Calculated properties

When the sulfur vacancy with an added hydrogen atom near the interface of amorphous SiO2 deposited on monolayer MoS2 (1.5 Å from interface 1 in monolayer MoS2) is calculated with r²SCAN+rVV10 (remark: one site in one model; a broken-symmetry spin state; not checked against measurements), the binding energy (positive if bound) relative to a free H atom (charge -1 before and after) is 2.79 eV and the binding energy (positive if bound) relative to a free H atom (Fermi level at the CBM of monolayer MoS2) is 2.79 eV.
We ran HSE06 on a Si vacancy with added H near the interface of SiO2 on Si(001) (model 3) (Si side of interface 1, d = 3.4 Å) (remark: one site in one model; a nearby site is lower; a lower state of another sort isn't counted; includes a wider rearrangement of the stack; its rebonding leaves an atom further out short of a bond; not checked against measurements) and found that its binding energy (positive if bound) relative to a free H atom (charge 0 before and after) is 2.87 eV and its binding energy (positive if bound) relative to a free H atom (Fermi level at mid-gap of Si) is 2.87 eV.
We ran HSE06 on O-site C with added H close to the a-Al2O3/a-InGaZn4O7 interface (6.6 Å from interface 1 on the amorphous InGaZn4O7 side) (remark: one site in one model; includes a wider rearrangement of the stack; not checked against measurements) and found that its binding energy (positive if bound) relative to a free H atom (charge +3 before and after) is 3.52 eV.
We ran r2SCAN on W on Ga's site with added H near the interface of amorphous SiO2 on amorphous InGaZnO4 (0.3 Å into the amorphous InGaZnO4 from interface 1) (remark: one site in one model; the passivant doesn't stay bonded at the defect; an unsure charge correction; its depth differs with its charge; not checked against measurements) and found that its binding energy (positive if bound) relative to a free H atom (Fermi level at the VBM of amorphous InGaZnO4) is 4.64 eV and its binding energy (positive if bound) relative to a free H atom (Fermi level at mid-gap of amorphous InGaZnO4) is 3.89 eV.
We ran HISS on V_O with added H near the a-HfO2/a-Al2O3 interface (0.1 Å from interface 1 on the amorphous Al2O3 side) (remark: one site in one model; not checked against measurements) and found that its binding energy (positive if bound) relative to a free H atom (charge 0 before and after) is 2.94 eV, its binding energy (positive if bound) relative to a free H atom (charge -1 before and after) is 3.20 eV and its binding energy (positive if bound) relative to a free H atom (Fermi level at the CBM of amorphous HfO2) is 3.12 eV.
When a near-interface O vacancy with incorporated H in the Si4O5N2/Si(001) stack (0.6 Å from interface 1 on the amorphous Si4O5N2 side) is calculated with HSE06 (remark: one site in one model; not checked against measurements), the binding energy (positive if bound) relative to a free H atom (charge +1 before and after) is 4.04 eV, the binding energy (positive if bound) relative to a free H atom (charge 0 before and after) is 3.05 eV, the binding energy (positive if bound) relative to a free H atom (charge -1 before and after) is 4.09 eV, the binding energy (positive if bound) relative to a free H atom (Fermi level at the VBM of Si) is 3.42 eV, the binding energy (positive if bound) relative to a free H atom (Fermi level at mid-gap of Si) is 3.05 eV and the binding energy (positive if bound) relative to a free H atom (Fermi level at the CBM of Si) is 3.60 eV.
We ran HSE06 on an N vacancy with added H near the SiO2/GaN(1-100) interface (in the GaN, 0.5 Å away from interface 1) (remark: one site in one model; includes a wider rearrangement of the stack; not checked against measurements) and found that its binding energy (positive if bound) relative to a free H atom (charge -2 before and after) is 2.69 eV.
We ran r2SCAN on V_O with added H near the a-Al2O3/a-InGaZnO4 interface (2.0 Å from interface 1 on the amorphous Al2O3 side) (remark: one site in one model; the defect moves or rebonds away from this site; a lower structure may be missing; the passivant doesn't stay bonded at the defect; includes a wider rearrangement of the stack; its depth differs with its charge; not checked against measurements) and found that its binding energy (positive if bound) relative to a free H atom (Fermi level at the VBM of amorphous InGaZnO4) is 4.64 eV, its binding energy (positive if bound) relative to a free H atom (Fermi level at mid-gap of amorphous InGaZnO4) is 3.89 eV and its binding energy (positive if bound) relative to a free H atom (Fermi level at the CBM of amorphous InGaZnO4) is 3.13 eV.
When a near-interface V_O–H defect in the m-HfO2(001)/a-SiO2 stack (located in the monoclinic-phase HfO2, 0.8 Å off interface #2) is calculated with HISS (remark: one site in one model; not checked against measurements), the binding energy (positive if bound) relative to a free H atom (charge 0 before and after) is 3.15 eV.
We ran HISS on a Si vacancy with added H near the interface of Si3N4 on Si(001) (3.8 Å into the Si from interface 1) (remark: one site in one model; the defect moves or rebonds away from this site; includes a wider rearrangement of the stack; the carrier is trapped on other atoms nearby; not checked against measurements) and found that its binding energy (positive if bound) relative to a free H atom (charge 0 before and after) is 2.38 eV.
When O-site C with added H close to the a-HfO2/a-InGaZnO4 interface (6.7 Å from interface 1 on the amorphous InGaZnO4 side) is calculated with HISS (remark: one site in one model; includes a wider rearrangement of the stack; the passivant doesn't stay bonded at the defect; not checked against measurements), the binding energy (positive if bound) relative to a free H atom (charge +2 before and after) is 2.59 eV.
We ran HISS on a Si vacancy with added H near the interface of pseudomorphic Si0.5Ge0.5 on Si(001) (Si side of interface 1, d = 3.4 Å) (remark: one site in one model; the defect moves or rebonds away from this site; not checked against measurements) and found that its binding energy (positive if bound) relative to a free H atom (charge -1 before and after) is 3.15 eV and its binding energy (positive if bound) relative to a free H atom (Fermi level at mid-gap of Si0.5Ge0.5) is 3.25 eV.
When a Si dangling bond plus H, back-bonded to two Si and one O, near the interface of an Al2O3/SiO2 stack on Si(001) (at a depth of 0.6 Å in Si, measured from interface 1 between its upper (001) face and SiO2) is calculated with HISS (remark: one site in one model; a lower structure may be missing; the same calculation in HSE06 missed its lab check), the binding energy (positive if bound) relative to a free H atom (charge 0 before and after) is 3.70 eV, the binding energy (positive if bound) relative to a free H atom (Fermi level at the VBM of Si) is 3.39 eV, the binding energy (positive if bound) relative to a free H atom (Fermi level at mid-gap of Si) is 3.70 eV and the binding energy (positive if bound) relative to a free H atom (Fermi level at the CBM of Si) is 3.70 eV.
When an O vacancy with added H near the interface of Hf0.5Zr0.5O2/SiO2 on Si(001) (interface 2, first SiO2/Hf0.5Zr0.5O2 contact, 0.1 Å inside a-Hf0.5Zr0.5O2) is calculated with HISS (remark: one site in one model; not checked against measurements), the binding energy (positive if bound) relative to a free H atom (Fermi level at the CBM of Si) is 2.26 eV.
We ran HISS on O on N's site with added H near the interface of pseudomorphic Al0.25Ga0.75N on GaN(0001) (3.4 Å into the Al0.25Ga0.75N from interface 1, the Ga face, (0001), of GaN against Al0.25Ga0.75N) (remark: one site in one model; its depth differs with its charge; not checked against measurements) and found that its binding energy (positive if bound) relative to a free H atom (Fermi level at the VBM of GaN) is 3.21 eV and its binding energy (positive if bound) relative to a free H atom (Fermi level at mid-gap of GaN) is 1.18 eV.
When N on O's site with added H near the interface of amorphous Al2O3 on β-Ga2O3(-201) (3.3 Å into the β-Ga2O3 from interface 1) is calculated with r2SCAN (remark: one site in one model; the passivant doesn't stay bonded at the defect; not checked against measurements), the binding energy (positive if bound) relative to a free H atom (charge +1 before and after) is 4.30 eV and the binding energy (positive if bound) relative to a free H atom (Fermi level at the VBM of β-Ga2O3) is 3.94 eV.
When C on Si's site with added H near the interface of nitrided SiO2 on 4H-SiC(11-20) (interface 1, 0.9 Å inside the 4H-SiC) is calculated with r2SCAN (remark: one site in one model; the passivant doesn't stay bonded at the defect; not checked against measurements), the binding energy (positive if bound) relative to a free H atom (charge +1 before and after) is 4.75 eV, the binding energy (positive if bound) relative to a free H atom (charge 0 before and after) is 2.78 eV, the binding energy (positive if bound) relative to a free H atom (Fermi level at the VBM of 4H-SiC) is 4.54 eV and the binding energy (positive if bound) relative to a free H atom (Fermi level at mid-gap of 4H-SiC) is 3.24 eV.
When the O-centered Hf₂O dangling bond near the monolayer WS2–amorphous HfO2 interface after H addition (1.2 Å from interface 2 on the amorphous HfO2 side) is calculated with HISS (remark: one site in one model; the defect moves or rebonds away from this site; a lower structure may be missing; not checked against measurements), the binding energy (positive if bound) relative to a free H atom (Fermi level at the VBM of monolayer WS2) is 4.65 eV.
When an N vacancy with added H near the Al2SiO5/GaN(0001) interface (depth 1.5 Å in the GaN, Ga-polar (0001) face against Al2SiO5, interface 1) is calculated with HISS (remark: one site in one model; includes a wider rearrangement of the stack; its depth differs with its charge; not checked against measurements), the binding energy (positive if bound) relative to a free H atom (charge -1 before and after) is 1.95 eV and the binding energy (positive if bound) relative to a free H atom (charge -2 before and after) is 2.74 eV.
When P on Si's site with added H near the interface of HfO2/SiO2 on Si(001) (at a depth of 2.1 Å in Si, measured from interface 1 between its upper (001) face and SiO2) is calculated with HISS (remark: one site in one model; includes a wider rearrangement of the stack; not checked against measurements), the binding energy (positive if bound) relative to a free H atom (charge +1 before and after) is 0.86 eV, the binding energy (positive if bound) relative to a free H atom (charge 0 before and after) is 3.11 eV, the binding energy (positive if bound) relative to a free H atom (Fermi level at the VBM of Si) is 2.35 eV, the binding energy (positive if bound) relative to a free H atom (Fermi level at mid-gap of Si) is 3.06 eV and the binding energy (positive if bound) relative to a free H atom (Fermi level at the CBM of Si) is 3.11 eV.
We ran r2SCAN on an N dangling bond (backed by two Si) with added H near the interface of SiO2 on Si3N4 (model 2) (5.1 Å from interface 1 on the amorphous Si3N4 side) (remark: one site in one model; a lower structure may be missing; not checked against measurements) and found that its binding energy (positive if bound) relative to a free H atom (charge 0 before and after) is 4.85 eV, its binding energy (positive if bound) relative to a free H atom (Fermi level at the VBM of amorphous Si3N4) is 4.85 eV, its binding energy (positive if bound) relative to a free H atom (Fermi level at mid-gap of amorphous Si3N4) is 3.59 eV and its binding energy (positive if bound) relative to a free H atom (Fermi level at the CBM of amorphous Si3N4) is 1.81 eV.
When an amorphous Al2O3/bixbyite In2O3(001) heterostructure containing a near-interface N_O center with extra H (at a depth of 2.5 Å from interface 1 in bixbyite In2O3) is calculated with r2SCAN (remark: one site in one model; includes a wider rearrangement of the stack; the passivant doesn't stay bonded at the defect; not checked against measurements), the binding energy (positive if bound) relative to a free H atom (charge +3 before and after) is 2.79 eV.
We ran HISS on N on O's site with added H near the interface of amorphous Al2O3 on amorphous In3GaZn2O8 (6.9 Å into the amorphous In3GaZn2O8 from interface 1) (remark: one site in one model; includes a wider rearrangement of the stack; its depth differs with its charge; not checked against measurements) and found that its binding energy (positive if bound) relative to a free H atom (charge +4 before and after) is 3.36 eV and its binding energy (positive if bound) relative to a free H atom (charge +2 before and after) is 3.22 eV.
We ran HSE06 on an N dangling bond (backed by two Si) with added H near the interface of Si3N4 on the polar faces of Al0.25Ga0.75N (interface 1, a-Si3N4 on the metal face of Al0.25Ga0.75N(0001), 3.3 Å into the Si3N4) (remark: one site in one model; the defect moves or rebonds away from this site; a lower structure may be missing; not checked against measurements) and found that its binding energy (positive if bound) relative to a free H atom (Fermi level at mid-gap of Al0.25Ga0.75N) is 3.84 eV and its binding energy (positive if bound) relative to a free H atom (Fermi level at the CBM of Al0.25Ga0.75N) is 1.98 eV.